First-principles data

1. Li2Ti2RhIrGa2 [P-4m2, no. 115]: DFT-r2SCAN main component V_zz of the EFG tensor at Ti -0.92 ×10²¹ V/m², Ti-site field-gradient asymmetry parameter 0.98, Ti NQCC (absolute value) 5.48 MHz, highest pure quadrupole resonance frequency of titanium 1.05 MHz, main component V_zz of the EFG tensor at Rh 0.18 ×10²¹ V/m², Rh-site field-gradient asymmetry parameter 0.00
2. Ti2Mo6Al [C2/m]: DFT-r2SCAN elastic shear modulus 77.0 GPa, Young's modulus 206 GPa, Poisson's ratio (μ) 0.34, calculated density 8.25 g cm⁻³, modulus of hydrostatic compression 210 GPa, universal anisotropy index (5G_V/G_R + K_V/K_R − 6) 0.12
3. BaGeSe3 [C2/m, no. 12]: r2SCAN+rVV10 elastic constant C46 5.0 GPa
4. MnAu3Zn4 [I4/mmm, no. 139]: DFT-r2SCAN DOS at E_F 0.22 per eV per atom
5. Cs2La2CeO6 [C2/m, no. 12]: DFT-HSE06 calculated smallest valence-to-conduction band separation at the same k-point 4.33 eV, calculated E_g^SOC 4.17 eV, calculated direct band gap with SOC 4.17 eV
6. TlVO(SO4)2 [P212121, no. 19]: DFT-r2SCAN effective electron mass in the a direction 0.91 mₑ, electron effective mass along the c axis 45 mₑ
7. Sc12Ni6Bi [Im-3, no. 204]: DFT-r2SCAN wavelength at the reflectance minimum 670 nm, dip reflectance 48 %
8. Zr2Au3Al2 [C2/m, no. 12]: DFT-r2SCAN DOS at E_F 0.37 per eV per atom